Compound  Symmetry  System  Method  Result
orthorhombic W₂IrRh  Pmm2  -  mBEEF  formation energy -0.27 eV/atom
tetragonal Rb₂MoCl₄Br₂  I4/mmm  cell parameters taken from Cs₂MoCl₄Br₂  PBEsol+DMFT  largest long-lived d-shell local moment in the paramagnetic state 1.877 μB; maximum instantaneous local moment of a d shell 2.283 μB
CoAg3C6P6  P-31m  -  DD-RSH-CAM  calculated electronic band gap 2.65 eV
tetragonal YGaGe₂  P4/mmm  -  hybrid DFT (HSE06)  B0 76 GPa